{"formula": "orthorhombic potassium sodium platinum telluride KNaPtTe(010) surface", "sg": "Pmmn", "xc": "DFT (r2SCAN)", "surface energy [J/m²]": 0.26}
{"formula": "tetragonal ZnCdSiSe4", "sg": "I-4", "xc": "TASK", "computed excess of the least direct gap over the band gap in TASK [eV]": 0.00}
{"formula": "chalcopyrite ZnSiSb2", "xc": "a fit to the RPA's screening (on r2SCAN's bands)", "inverse range of the screening [Å⁻¹]": 1.17}
{"formula": "monoclinic CuNi2Co4FeB4(001) surface", "sg": "Pm", "xc": "DFT (r2SCAN)", "surface energy [J/m²]": 2.70}
{"formula": "hexagonal chromium nitride Cr3N", "sg": "P6322", "xc": "DFT (PBEsol)", "magnetic moment [μB per atom]": 0.00}
{"formula": "orthorhombic CoLiSiO4", "sg": "Imma", "xc": "Boltzmann equation in the hybrid HSE06", "share of the lattice thermal conductivity that is tunnelling between modes at 300 K by the Boltzmann equation in HSE06 [%]": 0.70, "ratio of the best direction's lattice thermal conductivity to the worst's at 300 K by the Boltzmann equation in HSE06": 1.03, "lattice thermal conductivity in HSE06 at 300 K in the worst direction [W/(m K)]": 53.4, "mean width of the phonons, as a share of their frequency, at 300 K by the Boltzmann equation in HSE06 [%]": 0.37, "mean lattice thermal conductivity at 300 K by the Boltzmann equation in HSE06 [W/(m K)]": 54.14}
{"formula": "orthorhombic YB2C4", "sg": "Cmmm", "xc": "DFT (r2SCAN)", "formation energy [eV per atom]": -0.31}
{"formula": "tetragonal TiOSe", "sg": "I4/m", "xc": "r2SCAN+rVV10", "shear modulus [GPa]": 40, "Young's modulus [GPa]": 105}